PBE gives a film with its surfaces parallel to the (001) planes of SiO$_{2}$ (around 9 angstroms thick, outermost oxygen swapped out for selenium) a mean nearest-neighbour (NN) spacing of 1.697 angstrom, a height difference Δz between the highest and lowest atoms of 9.932 angstrom and a nearest-neighbour distance from a substitution site to the rest of the slab of 2.085 angstrom.
PBE gives the (100) surface of In2GaPAs2 [Imm2] (6.3 Å film) a mean nearest-neighbour (NN) spacing of 2.491 angstrom, a distance between the top and bottom atomic planes of the slab of 4.806 angstrom and a separation of the closest pair of atoms of 2.393 angstrom.
PBEsol gives AuCuIn$_{2}$ (10$\bar{1}$0) [#164] (7.3 Å slab) a mean nearest-neighbour (NN) spacing of 2.611 angstrom, a distance between the top and bottom atomic planes of the slab of 5.591 angstrom and a separation of the closest pair of atoms of 2.570 angstrom.
PBEsol gives ordered PdGe$_{0.5}$Si$_{0.5}$ (100) [#31] (6.9 Å slab) a mean nearest-neighbour (NN) spacing of 2.407 angstrom, a distance between the top and bottom atomic planes of the slab of 5.179 angstrom and a separation of the closest pair of atoms of 2.343 angstrom.
PBEsol gives Ti$_{2}$NbN$_{3}$ (001) [#139] (12.8 Å slab) a mean nearest-neighbour (NN) spacing of 2.075 angstrom, a distance between the top and bottom atomic planes of the slab of 10.84 angstrom and a separation of the closest pair of atoms of 2.003 angstrom.
PBEsol predicts that ordered W$_{0.4}$Mo$_{0.6}$ (001) [#12] (8.1 Å slab) has a mean nearest-neighbour (NN) spacing of 2.569 angstrom, a distance between the top and bottom atomic planes of the slab of 6.979 angstrom and a separation of the closest pair of atoms of 2.475 angstrom.
PBEsol predicts that the (0001) surface of TiOF [R-3m] (11.5 Å film) has a mean nearest-neighbour (NN) spacing of 2.087 angstrom, a distance between the top and bottom atomic planes of the slab of 10.34 angstrom and a separation of the closest pair of atoms of 1.992 angstrom.
PBE gives ordered Si$_{0.5}$Ge$_{0.5}$O$_{2}$ (100) [#113] (8.7 Å slab) a mean nearest-neighbour (NN) spacing of 1.780 angstrom, a distance between the top and bottom atomic planes of the slab of 8.459 angstrom and a separation of the closest pair of atoms of 1.715 angstrom.
r²SCAN predicts that the (100) surface of LaZnSbO [P4/nmm] (8.4 Å film) has a mean nearest-neighbour (NN) spacing of 2.457 angstrom, a distance between the top and bottom atomic planes of the slab of 6.778 angstrom and a separation of the closest pair of atoms of 2.225 angstrom.
PBEsol predicts that Bi$_{2}$O$_{2}$Te (101) [#139] (3.8 Å slab) has a mean nearest-neighbour (NN) spacing of 2.307 angstrom, a distance between the top and bottom atomic planes of the slab of 1.937 angstrom and a separation of the closest pair of atoms of 2.109 angstrom.
PBE predicts that the (110) surface of HfTaNbC3 [I4mm] (9.1 Å film) has a mean nearest-neighbour (NN) spacing of 2.170 angstrom, a distance between the top and bottom atomic planes of the slab of 6.903 angstrom and a separation of the closest pair of atoms of 2.057 angstrom.
PBE gives the (010) surface of Ca2AgSi [Amm2] (5.9 Å film) a mean nearest-neighbour (NN) spacing of 2.854 angstrom, a distance between the top and bottom atomic planes of the slab of 3.776 angstrom and a separation of the closest pair of atoms of 2.633 angstrom.
r2SCAN+D3(BJ) predicts that an atomically thin sheet of ordered GaSe$_{0.5}$S$_{0.5}$ [#186] (3L) has a mean nearest-neighbour (NN) spacing of 2.393 angstrom, a height difference Δz between the highest and lowest atoms of 20.46 angstrom and a mean interlayer spacing ⟨d⟩ of 7.900 angstrom.
PBEsol gives the (100) surface of AuSn2Sb2 [Aea2] (13.1 Å film) a mean nearest-neighbour (NN) spacing of 2.753 angstrom, a distance between the top and bottom atomic planes of the slab of 12.01 angstrom and a separation of the closest pair of atoms of 2.724 angstrom.
PBE gives TaMo (010) [#65] (7.0 Å slab) a mean nearest-neighbour (NN) spacing of 2.752 angstrom, a distance between the top and bottom atomic planes of the slab of 4.685 angstrom and a separation of the closest pair of atoms of 2.738 angstrom.
PBEsol predicts that Tl$_{2}$BiSbSe$_{4}$ (010) [#12] (8.4 Å slab) has a mean nearest-neighbour (NN) spacing of 2.774 angstrom, a distance between the top and bottom atomic planes of the slab of 6.635 angstrom and a separation of the closest pair of atoms of 2.614 angstrom.
PBEsol gives a (110) film of Cd2As2O7 (about 11 Å thick, with Se for the outermost O) a mean nearest-neighbour (NN) spacing of 1.847 angstrom, a height difference Δz between the highest and lowest atoms of 11.58 angstrom and a nearest-neighbour distance from a substitution site to the rest of the slab of 2.300 angstrom.
r²SCAN gives MgZn$_{2}$Te$_{3}$ (11$\bar{2}$0) [#156] (8.7 Å slab) a mean nearest-neighbour (NN) spacing of 2.630 angstrom, a distance between the top and bottom atomic planes of the slab of 7.330 angstrom and a separation of the closest pair of atoms of 2.582 angstrom.
PBEsol predicts that ZnSiN$_{2}$ (11$\bar{2}$0) [#166] (5.6 Å slab) has a mean nearest-neighbour (NN) spacing of 1.832 angstrom, a distance between the top and bottom atomic planes of the slab of 4.556 angstrom and a separation of the closest pair of atoms of 1.736 angstrom.
PBE+D3(BJ) predicts that an atomically thin sheet of Sb$_{2}$S$_{3}$ [#166] (2L) has a mean nearest-neighbour (NN) spacing of 2.704 angstrom, a height difference Δz between the highest and lowest atoms of 15.58 angstrom and a mean interlayer spacing ⟨d⟩ of 9.090 angstrom.
PBE predicts that KO$_{3}$Br (11$\bar{2}$0) [#160] (15.1 Å slab) has a mean nearest-neighbour (NN) spacing of 1.910 angstrom, a distance between the top and bottom atomic planes of the slab of 13.93 angstrom and a separation of the closest pair of atoms of 1.679 angstrom.
rev-vdW-DF2 gives a sheet of GeBi2Te4 [R-3m] (2 layers) a mean nearest-neighbour (NN) spacing of 3.041 angstrom, a height difference Δz between the highest and lowest atoms of 24.88 angstrom and a mean interlayer spacing ⟨d⟩ of 13.85 angstrom.
PBEsol gives ordered In$_{0.6}$Al$_{0.2}$Ga$_{0.2}$P (010) [#8] (8.1 Å slab) a mean nearest-neighbour (NN) spacing of 2.401 angstrom, a distance between the top and bottom atomic planes of the slab of 6.557 angstrom and a separation of the closest pair of atoms of 2.322 angstrom.
PBE gives the (001) surface of RbBiO2 [C2/c] (7.6 Å film) a mean nearest-neighbour (NN) spacing of 2.288 angstrom, a distance between the top and bottom atomic planes of the slab of 5.535 angstrom and a separation of the closest pair of atoms of 2.013 angstrom.